Computed values

LAK on r²SCAN geometries predicts that an H atom (of a hydroxyl; nearest O at 0.976 and 2.01 Å; its O has In at 2.27 Å (which has 5 O), In at 2.39 Å (6 O), In at 2.43 Å (6 O)) at interstitial H (charge +1; as a hydroxyl; nearest metals In at 2.4 Å, In at 2.5 Å, In at 2.6 Å, In at 2.8 Å and In at 3.3 Å) in amorphous In-Zn-O with In:Zn = 5:1 (remark: such values missed their lab check, which had only other elements; a learned potential made the glass) has a ²H quadrupolar coupling constant (C_Q) of 0.263 MHz and an electric-field-gradient (EFG) asymmetry η of 0.06.
HSE06 on r²SCAN+rVV10 geometries gives a vacancy of Li at the 180° domain wall on (11-20) in R3c LiNbO3 (Y wall, defect charge -1, fractional position (0.25, 0.25, 0.25) in the non-polar parent's rhombohedral cell, areal density one defect per 82 Å²) (remark: not checked against measurements) a pristine-wall migration barrier for the same area of wall of 0.219 eV.
HSE06-D3(BJ)//r²SCAN+rVV10 gives the reaction O-H* + HfCl4 → O-HfCl3* + HCl at a full inhibitor layer of aniline (bound by aniline + OH* → C6H6N* + H2O; 4.2 per nm²), less one molecule per cell, on amorphous HfO2 with 6.7×10¹⁴ OH/cm² (1.19 nm² of surface per supercell) (remark: not checked against measurements; from a constrained structure, not a true saddle; one patch of a glass that a learned potential made; the top may be a constrained point on the way into the layer) an E_TS relative to the separated reactants of -0.61 eV and a transition-state destabilization by the inhibitor (positive if raised), inhibited minus uninhibited surface at their respective best sites of 1.15 eV.
r2SCAN meta-GGA gives the Σ5 (310)[001] symmetric tilt coincidence-site-lattice boundary in CsCl-type IrAl with W occupying the Ir site (solute concentration at the boundary of 1 atom/0.85 nm²) (remark: not checked against measurements) a solute segregation energy to the energetically preferred site from a substitutional site in bulk IrAl (negative if bound) of -0.54 eV.
PBEsol + Kubo-Greenwood gives randomly placed Al vacancies in cubic LiAl3 (Pm-3m) (c = 5.8/100 per lattice site, or 8% relative to Al sites only, static ions, directional average) (remark: not checked against measurements) a residual electrical resistivity of 26.5 μΩ cm and a specific residual resistivity of the defects ρ_0/c of 4.6 μΩ cm per % of sites.
DFT-LDA predicts that wurtzite-type AlN with boron on 16.7% of the cation sites, filling adjoining basal planes sequentially (fully relaxed Al40B8N48 supercell) has a piezoelectrically stiffened longitudinal sound velocity along the c axis of 11.35 km s⁻¹.
HSE06 hybrid DFT predicts that interstitial Ag in alpha-quartz SiO2 (P3221) (in its lowest form at each charge) (remark: not checked against measurements) has a minimum eigenvalue of the elastic dipole tensor P(q = +1), electron chemical potential at the VBM (positive for a defect that expands the host) of 2.0 eV, an intermediate principal value of the force dipole tensor (elastic dipole, positive for dilation of the crystal) in the +1 charge state, E_F at the valence band top of 2.2 eV and a maximum principal elastic dipole, charge +1, E_F − E_VBM = 0 (positive for expansion) of 7.4 eV.
LAK on r²SCAN geometries gives an O atom (bonded to 2 In and 1 Ga at 1.84 to 2.13 Å) in amorphous In-Ga-Zn-O (In:Ga:Zn = 1:2:1) (defect-free, melt-quenched sample 3) (remark: such values missed their lab check; a learned potential made the glass; the sign means little, as η is near 1) a ¹⁷O quadrupolar coupling constant C_Q of 4.38 MHz.
ωB97X-D3(BJ) gives the gas-phase formation of Zn(OOH)Cl and HCl from ZnCl2 and H2O2 by protonolysis a reacting Zn-Cl bond length in reactant 1 of 2.08 Å, a MBO(Zn–Cl) for the reacting bond in the first reactant of 1.10, a Hirshfeld partial charge on the Zn atom of the first reactant of 0.56 e, a length of the reacting H–O bond in the second reactant of 0.97 Å and a Mayer bond order of the reacting H-O bond in the second reactant of 0.98.
rev-vdW-DF2 gives an ordered monolayer of the carboxylic acid C12H24O2 (R-COOH → RCOO* + ½ H2, R = undecyl) on bare Mo(110) (4.09 molecules per nm², 2 per cell) (remark: this kind of calculation missed its lab check; such tilts were far too large; a carboxylate has bent over, and binds through its carbon too) an average tail tilt angle from the surface normal of 46 °.
r2SCAN meta-GGA predicts that interstitial F at the coincidence interface of Al3Sc(111) with Ta-terminated WC-type TaN(0001) (one impurity atom per 0.87 nm², near-coincidence match of 1:4 surface cells, in-plane rotation 0°, misfit accommodated by straining TaN -1.6% and -1.6%) (remark: this method missed its lab check; an idealized interface, with no sites tried inside the TaN; the host has moments that may be an artifact; the conductor would break within itself first) has a Rice-Wang change in cleavage work per impurity atom (negative when embrittling), impurity left on the Al3Sc side of the cleaved interface of -2.27 eV and a change in ideal work of separation per unit area on solute segregation, solute remaining on the Al3Sc surface of -0.42 J m-2.
HSE06 on r²SCAN geometries gives a Ga atom (bonded to 4 O; 2.77 Å from the defect) at interstitial H (charge +1; as a hydroxyl; nearest metals In at 2.5 Å, In at 2.7 Å, In at 2.7 Å, Ga at 2.7 Å and Ga at 2.8 Å) in InGaZnO4 in the amorphous state (remark: such values missed their lab check; a learned potential made the glass) a C_Q(⁷¹Ga) of -12.2 MHz.
optB88-vdW//r²SCAN+rVV10 gives the reaction [C6H6N]* + MoO2Cl2 → Cl* + [C6H6N]MoO2Cl at a full inhibitor layer of aniline (bound by aniline + OH* → C6H6N* + H2O; 2.7 per nm²) on amorphous TiO2 with 4.1×10¹⁴ OH/cm² (1.46 nm² of surface per supercell) (remark: not checked against measurements; one patch of a glass that a learned potential made) a reaction energy from the separated reactants to the adsorbed products of -1.18 eV and an E(separated products) − E(separated reactants) of 0.00 eV.
PBEsol on r²SCAN geometries predicts that an interstitial Ca atom in fluorinated silicate glass (SiOF) containing 7% F (in charge state +1, E_F = (E_VBM + E_CBM)/2, averaged over the most favourable site per cell) (remark: not checked against measurements; the glass is a bond-switching model; charge or spin leaves the guest in some cells) has a formation energy with μ_Ca = E(bulk Ca) of -0.57 eV and a formation energy with μ_Ca set to the energy of an isolated Ca atom of -2.68 eV.
DFT (PBEsol) gives monoclinic (P21/c) HfO2 with Gd on 12.5% of the cation sites and compensating vacancies on 3.12% of the O sites (stress-free, one quasi-random Hf28Gd4O62 cell) a direction-averaged clamped-strain static permittivity of 18.3, a minimum principal static dielectric constant (clamped, constant strain) of 15.7, an intermediate principal static dielectric constant (strain-clamped) of 18.7 and a greatest principal value of the static relative permittivity tensor at zero strain change of 20.4.
ωB97M-V/SMD//B3LYP-D4 with no outer waters gives the aqueous species NH3 (singlet) an E_HOMO of -10.225 eV, an energy of the lowest unoccupied molecular orbital (which may be diffuse) of 1.528 eV, a continuum solvation energy of -13.8 kJ mol⁻¹ and a total dipole moment of 2.06 D.
DFT-LDA predicts that polar orthorhombic (Pca21) HfO2 with La on 12.5% of the cation sites and compensating vacancies on 3.12% of the O sites, with the dopants clustered on neighbouring sites (stress-free, Hf28La4O62 cell, single domain, axis 1 the long one and 3 along the polarization as counted from fluorite) (remark: not checked against measurements; the polar phase is strongly distorted; uncertain, as one strain is very soft; functionals disagree widely) has a piezoelectric strain constant d33 of -0.5 pm/V.
HISS gives O vacancy close to the Al0.25Ga0.75N(0001)/Al2O3 interface (amorphous Al2O3 on Al0.25Ga0.75N(0001) (Ga face), interface no. 1, 3.6 Å from the interface into the Al2O3, site with 3 Al nearest neighbours) (remark: one site in one model; a metastable level in HSE06; includes a wider rearrangement of the stack; not converged with the cell's size; the same calculation in HSE06 missed its lab check) a thermodynamic charge transition level ε(+1/0) referenced to the Al0.25Ga0.75N valence band maximum of 3.71 eV.
transition-state theory on r²SCAN+rVV10 predicts that the reaction Si-CH3 + H2O → Si-OH + CH4 of one molecule with one Si-CH3 bond in a-SiC:H with 42 at.% H (modeled as Si40C44H60) (at one 1.89 Å bond picked for a low product, with the attacked Si bonded to 3 C and 1 Si, and the leaving C to 3 H and 1 Si at angles of 107°, 107° and 119° to the bond) (remark: not checked against measurements; the glass is a bond-switching model; may be several orders of magnitude too high; no tunnelling or back reaction) has a log10 of the rate constant in s⁻¹ from the pre-reaction complex at 25 °C of -8.5 and a log10 of the reaction rate per bond in s⁻¹ at 25 °C, in equilibrium with the gas at 1 bar of -25.1.
HSE06 hybrid DFT gives B on Si's site next to interstitial C in diamond cubic Si (Fd-3m) (in its lowest form at each charge) a relaxation volume in charge state -1 with the Fermi level at the valence band maximum of -3.9 Å³, a ΔV_rel (q = -1, E_F = E_C) of -1.0 Å³, a min. slope of formation energy vs. (001) biaxial tensile strain across orientational variants of the defect, q = -1, E_F = VBM of -61 meV/%, a (dE_f/dε_∥)_max over orientations, (001) biaxial strain, tension positive, q = -1, E_F = E_VBM of 212 meV/%, a lowest slope of formation energy vs. tensile strain among defect orientations, uniaxial stress along [110], charge -1, Fermi level at the valence band maximum of -29 meV/% and a maximum strain derivative of the defect formation energy over orientations, uniaxial tension along [110], charge state -1, Fermi level at the VBM of 123 meV/%.
detailed balance with unit sticking on rev-vdW-DF2 gives TiF3 on the Si-terminated C49-TiSi2(021) surface (a < c < b) (remark: this method missed its lab check on binding energies; the surface itself rearranges) a log10 of the desorption rate constant in s⁻¹ at 200 °C of -6.2, a log10 of the desorption rate constant in s⁻¹ at 300 °C of -2.0 and a log10 of the desorption rate constant in s⁻¹ at 400 °C of 0.9.
r2SCAN meta-GGA gives Ag on Ir's site in fcc Ir (Fm-3m) (remark: the same calculation in PBEsol missed its lab check) an elastic dipole P, with P_ij = P δ_ij (positive for expansion of the host) of 5.4 eV.
scalar-relativistic PBE0 predicts that an isolated pair of neutral Na and Cr atoms (lowest electronic state found, relative to the separate atoms) (remark: not checked against measurements) has an E_int at R = 0.45 Å of 769.5 eV, an E_int at R = 0.5 Å of 556.3 eV, an E_int at R = 0.6 Å of 313.3 eV, an E_int at R = 0.7 Å of 194.3 eV, an E_int at R = 0.8 Å of 128.9 eV and an E_int at R = 0.9 Å of 86.73 eV.
scalar-relativistic r²SCAN gives a single gas-phase pair of neutral Mn and Os atoms (head-on impact, CM-frame energies, lowest electronic state obtained) (remark: not checked against measurements) a minimum internuclear distance at a collision energy of 300 eV of 0.846 Å, a minimum internuclear distance at a collision energy of 1000 eV of 0.640 Å and a minimum internuclear distance at a collision energy of 3000 eV of 0.4629 Å.